Calculated properties

InGaZnO4 [P2/m], Si on Ga's site next to a vacancy of Zn, Ga and Zn ordered in rows, charge -1, C1 symmetry, local vibrational mode: the 2nd highest of 4, mainly a stretch of O-Si by r2SCAN meta-GGA -> squared amplitude of the normalised mass-weighted eigenvector on one O atom at a distance of 1.65 Å from the defect Si 0.55, fraction of the mode's kinetic energy localized on the defect's Si atom 0.36, squared amplitude of the normalised mass-weighted eigenvector on one O atom at a distance of 1.67 Å from the defect Si 0.03, squared amplitude of the normalised mass-weighted eigenvector on one O atom at a distance of 1.62 Å from the defect Si 0.02